DFT results

According to r2SCAN meta-GGA, Mg_Si-Va_N in beta-N4Si3 in P6_3/m, #176 (charge +1, on the N site with 3 Si at 1.73 Å, atom: Mg with 3 N at 1.90 to 1.91 Å, part of the defect) has a ground-state q_Bader(Mg) of 1.61 e.

According to r²SCAN on r²SCAN+rVV10 geometries, an N atom (in C6H16NSi; bonded to 2 C and Si) of reacted SiH3(NiPr2) (split into C6H16NSi (on O) and H (on Hf)) on clean monoclinic HfO2(-111) surface (coverage 0.76 per nm²) (remark: other products may be lower) has a Bader atomic charge q(N) in the electronic ground state of -1.54 e, a QTAIM charge of N in the presence of the core hole, including the hole's charge of -1.33 e and a ΔN_Bader of the adsorbate (core-hole state minus ground state, overestimates charge transfer) of 0.15.

According to harmonic transition-state theory on r²SCAN+rVV10//rev-vdW-DF2, the reaction cyclo[CH2CHCHCHCHCH]* → C6H6* + H* on Si-terminated tetragonal WSi2(112) (remark: the same calculation in rev-vdW-DF2 missed its lab check on barriers) has a log10 kf(200 °C) in s⁻¹ of 6.7, a log10 kf(300 °C) in s⁻¹ of 8.1, a log10 kf(400 °C) in s⁻¹ of 9.1 and a log10 of the reverse rate constant in s⁻¹ at 300 °C, per site at unit coverages of 3.9.

At the LAK on r²SCAN geometries level, a Zn atom (bonded to 4 O; 3.08 Å from the defect) at an O vacancy holding one H (charge +1; as H on metal; the missing O was bonded to 3 In and 1 Zn; nearest metals Zn at 2.0 Å, In at 2.1 Å, In at 2.2 Å, In at 2.7 Å and Zn at 2.8 Å) in indium zinc oxide (amorphous, 1 In per 3 Zn) (remark: such values missed their lab check; a learned potential made the glass; the sign means little, as η is near 1) shows a nuclear quadrupole coupling constant C_Q of ⁶⁷Zn of 14.6 MHz.

At the r²SCAN+rVV10 level, SiHCl3 on H-terminated Si0.5Ge0.5(100)-(2×1), with one H per dimer atom (coverage 0.82 per nm², intact) (remark: not checked against measurements; one random arrangement of the alloy) shows an adsorbate binding energy Eb (more negative = stronger binding) of -0.31 eV.

According to CCSD(T)//ωB97X-D3(BJ), the electron-attachment-induced fragmentation of vapor-phase NiHI into NiI⁻ and neutral H (remark: not checked against measurements; a ground state's spin is unsure) has a thermochemical threshold Eth(0 K) of 0.79 eV.

According to LAK on r²SCAN geometries, an O atom (bonded to 3 In and 1 Ga at 1.97 to 2.30 Å) in non-crystalline In–Ga–Zn oxide with [In]:[Ga]:[Zn] = 2:1:1 (defect-free, quenched sample 1) (remark: such values missed their lab check; a learned potential made the glass) has an oxygen-17 quadrupolar coupling C_Q of 2.26 MHz.

According to HSE06 hybrid DFT, interstitial oxygen near the interface between amorphous Al2O3 and bixbyite In2O3(001) (1.9 Å into the amorphous Al2O3 from interface 2, bonded to 2 Al + 1 In at charge +2, bonded to 4 Al at charge -2) (remark: one site in one model; the defect moves or rebonds away from this site; its depth differs with its charge; this method missed its lab check) has an isotropic 17O hyperfine parameter at the most spin-polarized atom in charge state -1 of -47.2 MHz.

At the r²SCAN+rVV10 level, vacancy-compensated Y-doped zinc-blende Zn0.67Mg0.33O (Y on 4.17% and vacancies on 2.08% of cation sites) (stress-free, one quasi-random Zn29Mg16Y2O48 cell) (remark: not checked against measurements) shows a unit-cell edge length a of 4.560 Å.

At the HSE06 hybrid DFT level, W_i in hexagonal GaN (remark: a lower state may be missing; this method missed its lab check on levels) shows an E_ZPL (electron capture, initial charge +3) of 1.71 eV and a reorganisation energy λ for electron capture by a centre of charge +3 of 1.17 eV.

At the LAK on r²SCAN geometries level, an O atom (bonded to 1 In, 2 Ga and 1 Zn; 2.62 Å from the defect) at interstitial H (charge -1; as H on metal; nearest metals Zn at 1.8 Å, In at 1.9 Å, Ga at 2.6 Å, Zn at 2.7 Å and Ga at 3.4 Å) in amorphous InGaZnO4 of low density (5.53 g/cm³) (remark: such values missed their lab check; a learned potential made the glass; usually not the lowest form at this charge; the sign means little, as η is near 1) shows an oxygen-17 quadrupolar coupling C_Q of 2.70 MHz.

At the r²SCAN with HSE06 band edges level, interstitial K in alpha-quartz SiO2 in P3221 (with the pure elements as reservoirs) (remark: a lower state may be missing; not checked against measurements) shows a defect formation energy at mid-gap of -0.07 eV and a favored charge state for the Fermi level at the gap center of 1 e.

At the harmonic transition-state theory on rev-vdW-DF2 level, the surface reaction CHOH_ads → HCO_ads + H_ads on single-crystal Ru(0001) (remark: this method missed its lab check on barriers) shows a log10 kf(200 °C) in s⁻¹ of 7.6, a log10 kf(300 °C) in s⁻¹ of 8.6, a log10 kf(400 °C) in s⁻¹ of 9.3 and a log10 of the reverse rate constant in s⁻¹ at 300 °C, per site at unit coverages of 1.9.

According to LAK on r²SCAN geometries, an O atom (bonded to 2 In and 2 Ga; 2.58 Å from the defect) at an O vacancy holding two H (charge +2; as one H on metal and a hydroxyl; the missing O was bonded to 3 In and 1 Ga; nearest metals In at 2.1 Å, Ga at 2.1 Å, In at 2.4 Å, In at 2.6 Å and In at 3.3 Å) in indium gallium oxide (amorphous, 2 In per 1 Ga) (remark: such values missed their lab check; a learned potential made the glass) has an oxygen-17 quadrupolar coupling C_Q of -3.17 MHz.

According to LAK + Boltzmann transport with a constant relaxation time, half-Heusler MgPtSb (r2SCAN structure) (remark: the same calculation in r2SCAN missed its lab check on Hall coefficients for a constant mean free path) has a low-field Hall coefficient R0 at T = 295 K of 1.85 ×10⁻¹⁰ m³/C.

According to RPBE//rev-vdW-DF2, the surface step CH3C(CH)NC(CH3)NC(CH2)CH2* + O* → CH3C(C)NC(CH3)NC(CH2)CH2* + OH* on the (111) face of copper (remark: not checked against measurements) has a reaction energy for separately adsorbed reactants and products of 0.64 eV.